Simulation summary

We ran r2SCAN+rVV10 on the band of the rock of BH2 bonded to Si and Sn (one mode per cell) at the reacting site after the step BH3(g) → BH2* + H* (at the two atoms of one dimer (bare Si and bare Sn)) on clean, 2×1-reconstructed (001) face of silicon (cell area 2.4 nm²) (remark: not checked against measurements; the product may have lower forms) and found that its infrared band strength per cell for out-of-plane polarisation is 0.0 km/mol.
When the band of the torsion of OH bonded to Hf (one mode per cell) at the reacting site before the step Hf-O-H* + SiH(NMe2)3 → Hf-O-SiH(NMe2)2* + HNMe2 (earlier: HfCl4 binds at O-H and loses Cl as HCl, then H2O replaces the grafted group's Cl with OH, releasing HCl (three times)) on SiO2(101) (α-cristobalite, 4.9 single silanols/nm²) (cell area 1.6 nm²) is calculated with rev-vdW-DF2 (remark: not checked against measurements; less sure, as it couples to atoms that were held), the infrared band strength per cell for out-of-plane polarisation is 18 km/mol.